First-principles data

- ZrCl4 on OH-terminated hexagonal La2O3(0001) with 10.0 OH per square nanometre, non-dissociative adsorption, θ = 0.83 nm⁻²: r2SCAN+rVV10 (remark: one of several forms of this termination; the surface is metastable, as it has a lower form; a bond of the surface opens) Bader charge on the adsorbate (net, positive for electron loss) -0.36 e, ΔE_vac on adsorption 2.07 eV
- H atom adsorbed on Rh(111) at an I precoverage of 3.0 nm⁻², supercell area of 1.01 nm²: rev-vdW-DF2 Bader charge on the adsorbate (net) -0.17 e, Δφ on adsorption 0.01 eV, maximum harmonic vibrational wavenumber of the adsorbate 1102 cm⁻¹
- trisilylamine adsorbed on amorphous InGaZnO4 with 6.9 OH per nm², non-dissociative adsorption, θ = 0.86 nm⁻²: r2SCAN+rVV10 (remark: one small patch, and a learned potential made the glass; the surface is metastable, as it has a lower form; at best metastable, as a reacted form is lower in r2SCAN+rVV10) Bader charge on the adsorbate (net, positive for electron loss) 0.04 e, ΔE_vac on adsorption 0.12 eV
- additional H adatom on Ru(0001) already carrying 7.9 H atoms/nm², supercell area of 1.02 nm²: rev-vdW-DF2 Bader charge on the adsorbate (net) -0.23 e, Δφ on adsorption 0.00 eV, maximum harmonic vibrational wavenumber of the adsorbate 1109 cm⁻¹
- NH3* on Br-precovered Mo(110), 6.2 Br nm⁻², supercell area of 1.12 nm²: rev-vdW-DF2 Bader charge on the adsorbate (net) 0.07 e, Δφ on adsorption -0.30 eV, maximum harmonic vibrational wavenumber of the adsorbate 3416 cm⁻¹
- HfNBr2 adsorbed on the Hf/N-terminated HfN(100) surface: rev-vdW-DF2 (remark: the program warned about an electronic state) Bader charge on the adsorbate (net) -0.90 e, work function change upon adsorption at one adsorbate per 1.03 nm² 0.78 eV, maximum harmonic vibrational wavenumber of the adsorbate 764 cm⁻¹
- N2H4 on the hydroxylated (-111) facet of monoclinic-phase HfO2 bearing both terminal (2.3 nm⁻²) and bridging (2.3 nm⁻²) OH, non-dissociative adsorption, θ = 0.76 nm⁻²: r2SCAN+rVV10 Bader charge on the adsorbate (net, positive for electron loss) 0.08 e, ΔE_vac on adsorption -0.52 eV
- Si(CH3)2 on Al-terminated θ-CuAl2(001): rev-vdW-DF2 Bader charge on the adsorbate (net) -0.96 e, work function change upon adsorption at one adsorbate per 1.46 nm² -0.12 eV, maximum harmonic vibrational wavenumber of the adsorbate 3001 cm⁻¹